DFT results

* hexagonal Sc2Fe3Al (space group P63/mmc, #194), (10-10)-oriented surface: r2SCAN meta-GGA WF 3.61 eV
* hexagonal GdZnSn (space group P63/mmc, #194), (10-14)-oriented surface: r2SCAN meta-GGA WF 4.07 eV
* C54 TiGe2 (space group Fddd), (001) surface: r2SCAN meta-GGA WF 4.15 eV
* MgPd4Au4 (space group I4/mmm), (211) surface: r2SCAN meta-GGA WF 4.85 eV
* orthorhombic YTa3C4 (space group Cmmm, #65), (201)-oriented surface: r2SCAN meta-GGA WF 3.15 eV
* CaYNi (space group Cmcm), (010) surface, no spin: r2SCAN meta-GGA WF 2.62 eV
* La2NiGa (space group P21/m), (10-2) surface, no spin: r²SCAN+rVV10 WF 2.96 eV
* CrB-type vanadium monoboride, (010)-oriented surface: r2SCAN meta-GGA WF 3.81 eV
* tetragonal Th4Pd15Cd (space group P4/mmm, #123), (115)-oriented surface: r2SCAN meta-GGA WF 4.02 eV
* V-phase Ti4Ni4Si7, (501)-oriented surface, no spin: r2SCAN meta-GGA WF 4.42 eV
* Y3Si (space group Pnma), (021) surface: r2SCAN meta-GGA WF 3.13 eV
* tetragonal La2InGe2 (space group P4/mbm, #127), (211)-oriented surface: r2SCAN meta-GGA WF 3.40 eV
* rhombohedral Li6MgGa2 (space group R-3m, #166), (11-20)-oriented surface: r2SCAN meta-GGA WF 2.88 eV
* rhombohedral Ir2Si3 (space group R-3c, #167), (11-23)-oriented surface: r2SCAN meta-GGA WF 4.81 eV
* tetragonal TlCu4S3 (space group P4/mmm, #123), (001)-oriented surface: r2SCAN meta-GGA WF 3.62 eV
* orthorhombic TcP3 (space group Pnma, #62), (011)-oriented surface: r2SCAN meta-GGA WF 5.02 eV
* orthorhombic NiIn5 (space group Pmma, #51), (012)-oriented surface, no spin: r2SCAN meta-GGA WF 4.06 eV
* rhombohedral Sc2GeSe (space group R-3m, #166), (10-14)-oriented surface: r²SCAN+rVV10 WF 4.15 eV
* Fe8Co (space group I4/mmm), (001) surface: r2SCAN meta-GGA WF 3.75 eV
* Ti6PtGa (space group Pm-3), (201) surface: r2SCAN meta-GGA WF 4.05 eV
* orthorhombic Ti3IrN (space group Cmcm, #63), (011)-oriented surface: DFT (PBEsol) WF 3.93 eV
* Th2Cu2Sn (space group P4/mbm), (111) surface: r²SCAN+rVV10 WF 3.43 eV
* MnPt (space group P4/mmm), (101) surface: r2SCAN meta-GGA WF 4.92 eV
* monoclinic Fe3Ir8 (space group C2/m, #12), (31-2)-oriented surface: r2SCAN meta-GGA WF 5.25 eV
* B2 RuGa (space group Pm-3m, #221), (221)-oriented surface: r2SCAN meta-GGA WF 4.78 eV
* monoclinic Ti2V3C4 (space group C2/m, #12), (40-1)-oriented surface: r2SCAN meta-GGA WF 4.04 eV
* A15 Mo3Si (space group Pm-3n), (211) surface: r2SCAN meta-GGA WF 4.24 eV
* FeSb2O6 (space group P42/mnm), (112) surface: r2SCAN meta-GGA WF 4.72 eV
* tetragonal Ti2NbSi (space group P42/n, #86), (100)-oriented surface: DFT (PBEsol) WF 3.91 eV
* orthorhombic Pt2HfSi (space group Cmcm, #63), (131)-oriented surface: r2SCAN meta-GGA WF 4.37 eV
* tetragonal La2SnSe (space group I41/amd, #141), (100)-oriented surface: r²SCAN+rVV10 WF 3.49 eV
* Ti2NbAl (space group Cmcm), (221) surface: r2SCAN meta-GGA WF 4.31 eV